Simulation summary

We ran DFT-r2SCAN on tetragonal Sc₂ZrNi₂ (space group #127) and found that its EFG tensor eigenvalue V_zz for Sc is 2.44 ×10²¹ V/m², its asymmetry parameter η of the Sc EFG tensor is 0.69, its magnitude of the Sc quadrupole coupling constant is 13.0 MHz, its maximum scandium nuclear quadrupole resonance (NQR) frequency is 2.64 MHz, its EFG tensor eigenvalue V_zz for Zr is 4.45 ×10²¹ V/m² and its asymmetry parameter η of the Zr EFG tensor is 0.00.

We ran DFT-r2SCAN on Sr3Pd6Ga2 (space group Im-3m) and found that its Pd 4d electron count per atom (filled states) is 9.5, its palladium 4d band centre (filled states only, Fermi level at zero) is -2.92 eV, its Ga 4s electron count per atom (filled states) is 1.4, its gallium 4s band centre (filled states only, Fermi level at zero) is -6.61 eV, its Ga 4p electron count per atom (filled states) is 2.3 and its gallium 4p band centre (filled states only, Fermi level at zero) is -3.01 eV.

We ran DFT-r2SCAN on CaInGe (space group C2/m) and found that its colour parameter L* is 80, its CIELAB a* is 3, its CIELAB b* is 0.00 and its CIELAB chroma C* is 3.

When monoclinic NaLiGe₂F₆ (space group #15) is calculated with DFT-r2SCAN, the electron density-of-states effective mass is 2.0 m0, the N_c at 300 K is 7e+19 cm⁻³, the energy separation to the next conduction band is 0.09 eV, the effective mass of a hole (m*_h) is 3.8 m0, the m*_DOS,h is 5.6 m0 and the hole effective density of states (Nv) at 300 K is 3.4e+20 cm⁻³.

When tetragonal Cs₂AgSrF₆ (space group #139) is calculated with r2SCAN shifted to the HSE06 gap, the computed absorption onset relative to the band gap is 0.03 eV, the photon energy hν at the 10 per micron onset of direct absorption is 3.05 eV, the α at 589 nm (direct transitions only) is 0.00 per μm and the ideal solar cell efficiency for a 0.5 μm thick absorber with direct absorption only is 3.1 %.

We ran r2SCAN+U shifted to the HSE06 gap on trigonal CeCrSbO₆ (space group #163) and found that its computed absorption onset relative to the band gap is 0.26 eV, its photon energy hν at the 10 per micron onset of direct absorption is 2.99 eV, its α at 589 nm (direct transitions only) is 0.00 per μm and its ideal solar cell efficiency for a 0.5 μm thick absorber with direct absorption only is 6.8 %.

When orthorhombic BaGa₂Al₄ (space group #65) is calculated with DFT-r2SCAN, the shortest Ga–Al distance is 2.63 Å and the shortest Ba–Ga distance is 3.45 Å.

We ran r2SCAN+U on Bi3FeO7 (space group P21) and found that its second-order elastic constant C46 is -3.7 GPa.